Compound  Space group  System  Theory  Average distance from Ni to its 6 nearest neighbors [Å]
NbCuNi  Imma  1 + 1 superlattice  PBEsol  2.399